Computed values

crystal  symmetry  system  theory  remark  result
Mo(110) with no preadsorbed species  -  band of the torsion of CH3 bonded to three Mo (mixed with the rock of CH3 bonded to three Mo; one mode per cell) at the reacting site before the step Me* + H* → CH4 (earlier: CH4 dissociates at a bond to H), 1.1 nm² cell  DFT (PBEsol)  such values missed their lab check in r2SCAN+rVV10  harmonic frequency 478 1/cm
TiN(100) with Zr in place of one N atom 4.3 Å below the surface  -  Zr relaxes off the site  BEEF-vdW on rescaled rev-vdW-DF2 geometries  the same calculation in rev-vdW-DF2 missed its lab check on pure metals  substitution energy E_sub, Zr on N site, μ_Zr = μ(bulk Zr), μ_N = μ(NH₃, gas) − 3/2 μ(H₂) 10.63 eV
NiAl(110) (clean surface)  -  N atom (bonded to 2 C and Hf, and to Al of the surface) of intact adsorbed HfCp(NMe2)3, coverage 1.08 per nm²  RPBE ΔSCF on r2SCAN+rVV10 geometries  not checked against measurements; the hole is probably overscreened in this small cell  core-level N 1s binding-energy shift (relative to N bonded to 2 C and Hf in gaseous HfCp(NMe2)3, a mean over 3 such atoms, after adding the adsorbate-free surface's work function) 0.63 eV
gas-phase silylation Ir(cod)Cp + SiH4 → Ir(SiH3)(cod) + CpH  -  cod: 1,5-cyclooctadiene  transition-state theory with Eckart tunneling on PW6B95-D3(BJ)//ωB97X-D3(BJ)  not checked against measurements; in ωB97M-V at 300 °C it's limited by the products' separation, so only an upper bound; a lower saddle may exist  log10 k at 100 °C (high-pressure limit, k in cm³ molecule⁻¹ s⁻¹) -34.3; log10 k at 200 °C (high-pressure limit, k in cm³ molecule⁻¹ s⁻¹) -28.7; log10 k at 300 °C (high-pressure limit, k in cm³ molecule⁻¹ s⁻¹) -25.8; log10 k at 400 °C (high-pressure limit, k in cm³ molecule⁻¹ s⁻¹) -23.9
alpha-Ge  -  carbon–carbon defect pair (C_Ge–C_Ge), net spin 1 μB at charge -1 and 0 μB at charge -2  DD-r2SCAN + one-dimensional multiphonon theory with HSE06 coupling  the spin is unsure; the pair isn't bound at some charges; from an extrapolated curve; other routes probably dominate; such values missed their lab check badly, and real capture can be far faster  direct MPE hole capture cross section at 300 K (initial charge -2) 2.4e-21 cm²
β-Ga₂O₃  C2/m  carbon–titanium defect pair (C_O–Ti_Ga), charge -1, on the O site with 4 Ga at 1.87 to 2.07 Å and the Ga site with 6 O at 1.94 to 2.07 Å, atom: Ti with 5 O at 1.91 to 2.22 Å and 1 C at 1.93 Å, part of the defect  PBEsol ΔSCF on r2SCAN geometries  such values missed their lab check, which had only other elements; less sure, as charge may have moved towards the hole  Ti 2p binding energy minus that of titanium substituting for gallium in charge state +1 -2.32 eV
Zr(NEtMe)4 adsorbed on bare rutile SnO2(110)  -  coverage 0.58 per nm², intact  r2SCAN+rVV10  the gap nearly closes, so it's sensitive to the cell and method; at best metastable, as a reacted form is lower in r2SCAN+rVV10  sum of the net atomic Bader charges over the adsorbate 0.94 e; adsorption-induced vacuum level shift -2.51 eV; magnitude of the net Hirshfeld spin moment on the adsorbate 0.91 μ_B
gaseous PFBr  -  name: bromofluorophosphorus  binary-encounter-Bethe (BEB) theory on G0W0 levels//ωB97X-D3(BJ)  not checked against measurements  electron energy at the ionization cross section maximum 70 eV
reaction Ru(CH2CHCHCH2)(PhEt)* → Ru(PhEt)* + CH2CHCHCH2* on Ru(0001) precovered with 3.8 NH per nm²  -  1.59 nm² cell, PhEt: ethylbenzene  harmonic transition-state theory on r2SCAN+rVV10//rev-vdW-DF2  the same calculation in rev-vdW-DF2 missed its lab check on clean surfaces' barriers; a bond is so stretched that an adsorbate may be little more than its pieces; the barrier may be far too high, as the path may not begin at the reactant's lowest pose; DFT didn't follow the whole path; may be too fast, as any rise to the separated fragments isn't counted  base-10 logarithm of the forward reaction rate constant in s⁻¹ at 200 °C 3.0; base-10 logarithm of the forward reaction rate constant in s⁻¹ at 300 °C 4.7; base-10 logarithm of the forward reaction rate constant in s⁻¹ at 400 °C 5.9
bare Cu(111)  -  C atom (bonded to 2 H, O and C; one of 3 alike) of intact adsorbed (3-aminopropyl)triethoxysilane, coverage 0.67 per nm²  r2SCAN ΔSCF on r2SCAN+rVV10 geometries  its lab check passed, but had no case like this  C 1s core-level binding energy relative to EF (calibrated against one experimental peak) 286.22 eV
the gas-phase ligand exchange YCl3 + AlH(CH3)2 → YHCl2 + Al(CH3)2Cl  -  -  collision-limit rate theory on ωB97M-V//ωB97X-D3(BJ)  not checked against measurements; no saddle was found, and the real rate may be far lower; the pair may be trapped as a complex  log10 of an upper bound on the high-pressure-limit rate coefficient in cm³ molecule⁻¹ s⁻¹ at 100 °C -16.6; log10 of an upper bound on the high-pressure-limit rate coefficient in cm³ molecule⁻¹ s⁻¹ at 200 °C -14.9; log10 of an upper bound on the high-pressure-limit rate coefficient in cm³ molecule⁻¹ s⁻¹ at 300 °C -13.7; log10 of an upper bound on the high-pressure-limit rate coefficient in cm³ molecule⁻¹ s⁻¹ at 400 °C -12.9
SiO₂ on (110)-oriented Si  -  O atom (bonded to 2 Si at 1.64 to 1.67 Å with an angle of 141°; 2.6 Å from the defect's centre; 0.4 Å into the Si from the interface) at a Si vacancy (charge -1; spin moment 1 μB; 2.9 Å into the Si from the interface) in a stack  PBEsol ΔSCF on HSE06 geometries  atoms' shifts narrowly missed their lab check; one small model of the interface; the mean of any spin-split line; includes this model's interface dipole  core-level shift (CLS) of O 1s from its mean binding energy inside the pristine (defect-free) amorphous SiO₂ -1.33 eV